According to r2SCAN+rVV10, a neutral N atom on C's site in H-terminated 3C-SiC(001)-(2×1) (1.52 nm² cell) (remark: this method missed its lab check) has a segregation energy from the eighth atomic layer to the second atomic layer (negative if favourable) of 0.26 eV, a segregation energy from the eighth atomic layer to the fourth atomic layer (between the dimer rows) (negative if favourable) of 0.17 eV, a segregation energy from the eighth atomic layer to the fourth atomic layer (under a dimer row) (negative if favourable) of 0.16 eV and a segregation energy from the eighth atomic layer to the sixth atomic layer (negative if favourable) of 0.11 eV.